[r2SCAN] Ga4 In1 Sb5 in R3m, +1.2% (0001) biaxial strain: cell parameter a = 4.449 Å, c = 53.64 Å, theoretical density = 5.432 g cm⁻³, mean nearest-neighbour distance = 2.675 Å, shortest Ga–neighbor distance in the first coordination shell = 2.652 Å, largest Ga–ligand distance in the first coordination shell = 2.703 Å